Task: estimate the r²SCAN+SOC result for Ta2CO (P4/mmm) (on the lattice of Zr2CO).
Answer: theoretical electronic band gap 0.00 eV

Q: What does DFT-HSE06 give for NaRbSeO4 (I-4)?
A: The theoretical electronic band gap is 5.78 eV.

As measured, AlAs (F-43m) has a band gap of 2.16 eV (298 K).
Task: estimate the DFT-HSE06 result for wurtzite AlAs (P63mc).
Answer: theoretical electronic band gap 2.43 eV

Task: estimate the DFT-r2SCAN result for Be2Zn3S2Te3 (R3m).
Answer: theoretical electronic band gap 1.16 eV